Task: estimate the GGA-PBEsol result for Cd2SSe (space group P-4m2).
Answer: lowest optical phonon at the zone centre (negative if imaginary) 48.24 cm⁻¹, mean lattice thermal conductivity at 300 K 9.133 W/(m K), lattice thermal conductivity across the c axis at 300 K 9.470 W/(m K) and mean lattice thermal conductivity at 300 K with a single isotope of each element 9.400 W/(m K)

Q: What does PBE+D3(BJ) give for AlBaGeH (space group P3m1) (at 2 GPa)?
A: The lowest optical phonon at the zone centre (negative if imaginary) is 118.2 cm⁻¹.